Calculated properties

La substituting for Hf paired with an O vacancy at the 180° domain wall on (010) in polar orthorhombic (Pca2₁) Hf$_{0.5}$Zr$_{0.5}$O$_{2}$, opposite sign of tetragonal distortion in the two domains, no polar-layer offset, local Pbca structure, cations layered along [001], defect of charge +1 at fractional coordinates (0, 0, 0) and (0.25, -0.25, -0.25) of the paraelectric parent, 3-coordinated oxygen site, wall area 53 Å² per defect, oxygen crosses the cation plane as the wall moves by HSE06 on r²SCAN+rVV10 geometries (remark: not checked against measurements; the defect partly reverses its neighbours; the defect changes its form as the wall passes; a layer can be half reversed, so the wall's places are only nominal; a lower path may be missing; a lower form on the path isn't counted; a well on the path isn't counted; an upper bound; uncorrected for its images' field, which can attract the wall) -> ΔE‡ of the domain-wall step through the defect, easier direction 1.352 eV, barrier to the wall stepping through the defect in the less favorable direction 1.650 eV
a vacancy of O at the 180° domain wall on (010) in polar orthorhombic (Pca21) HfO2, with the tetragonal pattern reversed and the polar layers in register, which is locally Pbca, at +1% biaxial strain across the polar axis, charge 0, defect at (0.25, 0.25, 0.25) of the non-polar parent's cell, 4-fold O site, one defect per 53 Å² of wall, wall moving with oxygen crossing the cation plane by PBEsol on r²SCAN+rVV10 geometries (remark: not checked against measurements) -> ΔE‡ of the domain-wall step through the defect, easier direction 0.860 eV, barrier to the wall stepping through the defect in the less favorable direction 0.871 eV, overall migration barrier of the domain wall past the defect in the easier direction 0.860 eV, ΔE$_{barrier}$ for the DW to pass the defect, overall, harder direction 0.871 eV, intrinsic domain-wall motion barrier (no defect) for the same wall area 0.836 eV
La dopant on the Al sublattice at the (21-30)-plane 180° domain wall in wurtzite AlN, kinked IDB*, kink spacing 2½ cells, migrating by kink motion, charge state 0, one defect per 82 Å² of wall by r²SCAN+rVV10 (remark: not checked against measurements) -> ΔE‡ of the domain-wall step through the defect, easier direction 0.724 eV, barrier to the wall stepping through the defect in the less favorable direction 0.794 eV, overall migration barrier of the domain wall past the defect in the easier direction 1.238 eV, ΔE$_{barrier}$ for the DW to pass the defect, overall, harder direction 1.276 eV, intrinsic domain-wall motion barrier (no defect) for the same wall area 1.025 eV
Mn_Ti at the 180° (100) domain wall in tetragonal BaTiO$_{3}$, a, b lattice-matched to SrTiO$_{3}$, defect charge 0 e, position (0.5, 0.5, 0.5) in fractions of the non-polar parent unit cell, 1 defect/65 Å² of domain wall, wall constrained to stay flat while moving by r²SCAN on r²SCAN+rVV10 geometries (remark: not checked against measurements) -> ΔE‡ of the domain-wall step through the defect, easier direction 0.330 eV, barrier to the wall stepping through the defect in the less favorable direction 0.330 eV, overall migration barrier of the domain wall past the defect in the easier direction 0.330 eV, ΔE$_{barrier}$ for the DW to pass the defect, overall, harder direction 0.330 eV, intrinsic domain-wall motion barrier (no defect) for the same wall area 0.312 eV